Compound & Space group & Case & Method & Remark & Result & experimental value \\
\hline
Li$_{3}$Cu & Pm-3m & - & PBEsol & doubtful & mean magnitude of the group velocity on the Fermi surface 6.367 10⁵ m/s & - \\
HfSSe & P2/m & - & PBE+D3(BJ) & - & density 6.956 g/cm^3; average distance from each atom to its closest neighbor 2.584 Å; lattice parameter a 5.965 Å; unit-cell edge length b 3.660 Å; unit cell dimension c 6.333 Å; lattice angle β of the conventional cell 91.16 degrees & - \\
Nb$_{5}$CN$_{4}$ & R-3m & - & LDA & - & mean atomic volume 10.5 Å³ per atom & - \\
Mn$_{7}$FeNi$_{8}$ & Fmmm & - & PBE & - & mean atomic volume 12.3 Å³ per atom & - \\
Ca2Al3As3 & P4mm & - & SevenNet-0 (machine-learned potential) & - & Voigt–Reuss–Hill shear modulus 6.84 GPa; isotropic Young's modulus in the Voigt–Reuss–Hill (VRH) scheme 19.65 GPa; elastic modulus C$_{11}$ 64.54 GPa; elastic modulus C$_{12}$ 44.85 GPa; elastic modulus C$_{13}$ 42.49 GPa; elastic modulus C$_{33}$ 72.01 GPa & - \\
CoNi$_{3}$Ge$_{2}$Si$_{2}$ & Pm & - & optB88-vdW & - & density of states N(E) averaged over approximately E$_{F}$ ± 0.2 eV 0.279 states/eV per atom & - \\
MnFePt2 & I-4m2 & -1.5% uniaxial strain along [001] & PBEsol & - & density of states N(E) averaged over approximately E$_{F}$ ± 0.2 eV 0.748 states/eV per atom; mean magnitude of the group velocity on the Fermi surface 3.004 10⁵ m/s; spin polarization near E$_{F}$ 55.30 %; largest local magnetic moment (spin contribution) 3.353 μ_B & - \\
BaCa$_{2}$As$_{2}$ & P-3m1 & - & HSE06@PBE & - & calculated energy band gap 2.08 eV & - \\
cubic Cs2NaBiI6 & No. 225 & -1.5% (111) biaxial strain & PBE & doubtful & hole eff. mass (directional harmonic avg.) 1.029 m_0 & - \\
fcc Li & - & - & PBEsol & doubtful & ν$_{VRH}$ 0.319 & Li (Im-3m): Poisson's ratio 0.362 \\
Co5Pd2 & C2/m & +3% biaxial strain in the (100) plane & PBEsol & - & lattice parameter a 8.241 Å; unit-cell edge length b 2.657 Å; unit cell dimension c 7.798 Å; density 9.905 g/cm^3; average distance from each atom to its closest neighbor 2.471 Å; shortest Co–neighbor distance in the first coordination shell 2.419 Å & - \\
AgEuHfWO$_{6}$ & F-43m & - & PBEsol & doubtful & density of states N(E) averaged over approximately E$_{F}$ ± 0.2 eV 0.359 states/eV per atom; spin polarization near E$_{F}$ 29.65 % & - \\